{"compound": "amorphous Al2O3 with 7.2×10¹⁴ OH/cm²", "system": "reaction O-H* + MoO2Br2 → O-MoO2Br* + HBr at a full inhibitor layer of aniline (bound by aniline + OH* → C6H6N* + H2O; 4.5 per nm²), less one molecule per cell,, at a gas pressure of 10 Pa, in a 1.11 nm² simulation cell", "method": "transition-state theory on optB88-vdW//r2SCAN+rVV10", "remark": "not checked against measurements; from a constrained structure, not a true saddle; one patch of a glass that a learned potential made; the products lie above the transition state; the slab has a lower form; with estimated vibrations", "log10 of the surface reaction rate constant relative to the adsorbed state, k in s⁻¹, T = 400 °C": 4.5}
{"compound": "amorphous GaZnO_x (Ga/Zn = 1/5)", "system": "Zn atom (with a share of the trapped electrons; neighbours O at 1.95, 2.09 and 2.10 Å; nearest metal Zn at 2.46 Å; 3.05 Å from the defect) at interstitial H (charge -1; as a hydroxyl; nearest metals Zn at 2.5 Å, Zn at 2.6 Å, Zn at 2.7 Å, Zn at 3.0 Å and Zn at 3.0 Å)", "method": "LAK on r2SCAN geometries", "remark": "such values missed their lab check; a learned potential made the glass; it may ionize in a larger cell; metals trap two of the electrons, and in HSE06 such forms are almost never as stable as charge +1", "C_Q(⁶⁷Zn) [MHz]": -16.2, "quadrupolar asymmetry parameter η_Q": 0.81}
{"compound": "bare W(110) surface", "system": "reaction MoCp2H2 → C10H11Mo* + H* (by C-H scission; MoCp2H2 = bis(cyclopentadienyl)dihydridomolybdenum) at a full inhibitor layer of acetic acid (bound by AcOH → C2H3O2* + ½ H2; 7.4 per nm²), cell footprint 1.48 nm²", "method": "rev-vdW-DF2//r2SCAN+rVV10", "remark": "not checked against measurements; from a constrained structure, not a true saddle", "E_TS relative to the separated reactants [eV]": 7.76, "activation energy from the adsorbed state [eV]": 8.20}
{"compound": "gaseous GeMe3(OH)", "system": "name: hydroxytrimethylgermane", "method": "ωB97M-V//ωB97X-D3(BJ)", "remark": "not checked against measurements", "vertical ionization potential [eV]": 9.93, "adiabatic ionisation potential (AIP) [eV]": 9.15}
{"compound": "gaseous Ta(O)Me3", "system": "name: trimethyloxotantalum", "method": "ωB97M-V//ωB97X-D3(BJ)", "Ta(5d) character of the attached electron's orbital at the anion's equilibrium geometry [%]": 73, "H(1s) character of the attached electron's orbital at the anion's equilibrium geometry [%]": 8, "Ta(6s) character of the attached electron's orbital at the anion's equilibrium geometry [%]": 7, "C(2p) character of the attached electron's orbital at the anion's equilibrium geometry [%]": 4, "weight of the relaxed anion's excess-electron orbital outside the span of the occupied free-atom shells [%]": 5, "√⟨r²⟩ of the excess-electron orbital at the anion's equilibrium structure [Å]": 1.8}
{"compound": "perovskite-type CaTiO3", "system": "(001) film clamped to the lattice of SrMoO3, space group Pmn21, pseudocubic axes a ≤ b", "method": "LDA", "remark": "not checked against measurements; the cell is polar, so this may be a frozen ferroelectric's response", "polarization estimated from nominal ionic charges [μC/cm²]": 28.4}
{"compound": "NbH3 + H⁻ channel of DEA to gaseous NbH4", "method": "r2SCAN-D4//ωB97X-D3(BJ)", "remark": "not checked against measurements; a structure keeps a stray imaginary mode", "thermochemical onset at 0 K [eV]": 2.02}
{"compound": "SiH3I* → SiH2I* + H* on the Si/Ti-terminated C54-TiSi2(131) surface (lattice parameters a < b < c)", "method": "harmonic transition-state theory on optB88-vdW//rev-vdW-DF2", "remark": "the same calculation in rev-vdW-DF2 missed its lab check on barriers; it probably has a faster way to split", "log10 of the forward rate constant in s⁻¹ at 200 °C": 13.0, "log10 of the forward rate constant in s⁻¹ at 300 °C": 13.0, "log10 of the forward rate constant in s⁻¹ at 400 °C": 13.0, "300 °C reverse rate constant per site at unit coverages, log10(k/s⁻¹)": 8.6, "common logarithm of the reaction probability per molecule striking the surface from the gas at 300 °C": 0.0}